{"formula": "YTi2S4I", "sg": "P4/mmm", "case": "-2% biaxial strain in the (001) plane", "xc": "LAK", "N(E) within ~0.2 eV of E_F [states/eV per atom]": 0.578}
{"formula": "Ti3Ru2Tl3", "sg": "P-62m", "xc": "r²SCAN", "formation energy from the elements [eV per atom]": -0.1}
{"formula": "IrIn2", "sg": "Fm-3m", "xc": "BEEF-vdW", "formation energy from the elements [eV per atom]": -0.1}
{"formula": "Nb3VO8", "sg": "Pmmm", "case": "-0.8% uniaxial strain along [100]", "xc": "r²SCAN", "N(E) within ~0.4 eV of E_F [states/eV per atom]": 0.393, "spin polarisation in the vicinity of the Fermi level [%]": 44.88, "highest spin moment of any atom [μ_B]": 1.991, "elastic strain energy [meV per atom]": 0.658, "applied uniaxial stress (σ > 0 for tension) [GPa]": -1.944}
{"formula": "La2FeSn", "sg": "Pnma", "xc": "r²SCAN", "N(E) within ~0.4 eV of E_F [states/eV per atom]": 0.967}
{"formula": "ZrSnSe4", "sg": "Imm2", "xc": "rev-vdW-DF2", "mean atomic volume [Å3/atom]": 26}
{"formula": "In3Al3P4As2", "sg": "P3m1", "case": "+3% biaxial strain in the (0001) plane", "xc": "AM05", "hole effective mass (harmonic mean over directions) [mₑ]": 0.212}
{"formula": "LaCuAg3Si2", "sg": "Amm2", "xc": "vdW-DF-C09", "remark": "doubtful: it includes the strain energy of another functional's geometry", "formation energy from the elements [eV per atom]": -0.3}
{"formula": "AgAu5In4Sb4", "sg": "P-1", "xc": "r²SCAN", "distance from indium to the furthest atom in its first coordination sphere [angstrom]": 2.903}
{"formula": "HfZrSi4C6", "sg": "Cm", "case": "-1% biaxial strain in the (001) plane", "xc": "PBEsol", "hole effective mass (harmonic mean over directions) [mₑ]": 0.892, "elastic strain energy [meV per atom]": 1.623, "mean biaxial stress (tension positive) [GPa]": -1.977}
{"formula": "Cu3MnSe2S2", "sg": "Cmm2", "xc": "optB88-vdW", "magnetization M [Bohr magnetons per atom]": 0.3}
{"formula": "NbIr2Co", "sg": "P4/mmm", "xc": "HSE06", "C13 [GPa]": 221.4, "C33 [GPa]": 534.4, "C44 [GPa]": 233.7, "ν_VRH": 0.238, "polycrystalline longitudinal sound velocity [km/s]": 6.027, "speed of sound (shear waves, polycrystal) [km/s]": 3.534}
{"formula": "yttrium ruthenate (Y2Ru2O7)", "sg": "Fd-3m", "case": "-1.5% uniaxial strain along [001]", "xc": "PBEsol", "remark": "doubtful", "mean atomic volume [Å3/atom]": 12}
{"formula": "indium bismuthide (InBi)", "sg": "P-6m2", "case": "-1% uniaxial strain along [0001]", "xc": "TM", "remark": "doubtful: it relaxed to a cell whose proportions differ from the given one's by over 8%", "N(E) within ~0.2 eV of E_F [states/eV per atom]": 0.538, "Fermi-surface average of v_F [10⁵ m/s]": 11.02, "elastic strain energy [meV per atom]": 0.227, "applied uniaxial stress (σ > 0 for tension) [GPa]": -0.624}
{"formula": "LiZrPd2", "sg": "P6_3/mmc", "xc": "PBEsol", "formation energy from the elements [eV per atom]": -0.6}
{"formula": "Rb2MoOCl5", "sg": "I4mm", "case": "+2% biaxial strain in the (110) plane", "xc": "PBEsol", "mean atomic volume [Å3/atom]": 27}
{"formula": "sodium hexafluorohafnate (Na2HfF6)", "sg": "P-31m", "xc": "PBEsol", "electron effective mass m* [mₑ]": 0.57}
{"formula": "In5GaN3As3", "sg": "P3m1", "case": "at 10 GPa", "xc": "r²SCAN", "cell parameter a [angstrom]": 3.453, "cell length c [angstrom]": 18.25, "theoretical density [g/cm^3]": 8.020, "nearest-neighbor distance averaged over all atoms [angstrom]": 2.446, "distance from nitrogen to the closest atom in its first coordination shell [angstrom]": 2.316, "distance from nitrogen to the furthest atom in its first coordination sphere [angstrom]": 2.380}
{"formula": "Co5Ge", "sg": "Cmmm", "xc": "BEEF-vdW", "N(E) within ~0.2 eV of E_F [states/eV per atom]": 1.248, "spin polarisation in the vicinity of the Fermi level [%]": -67.75, "highest spin moment of any atom [μ_B]": 1.531}
{"formula": "cubic perovskite cesium magnesium fluoride", "case": "started as P4/mbm", "xc": "HSE06", "E − E(Pm-3m) [meV per atom]": 0.00}
{"formula": "SrLiTeF", "sg": "P4/nmm", "xc": "mBEEF", "mean atomic volume [Å3/atom]": 22}
{"formula": "Al2Cu3", "sg": "R-3m", "xc": "PET-OMat-S (machine-learned potential)", "C44 [GPa]": 52.88, "ν_VRH": 0.325, "polycrystalline longitudinal sound velocity [km/s]": 5.387, "speed of sound (shear waves, polycrystal) [km/s]": 2.744, "Debye temperature from elastic constants [K]": 385.2}
{"formula": "Au6Sn2Bi3Sb", "sg": "Amm2", "case": "+0.8% uniaxial strain along [001]", "xc": "HSE06", "mean atomic volume [Å3/atom]": 25}
{"formula": "AsSe2", "sg": "C2", "xc": "rev-vdW-DF2", "remark": "doubtful: it relaxed to a cell whose proportions differ from the given one's by over 8%", "theoretical energy gap [eV]": 0.6}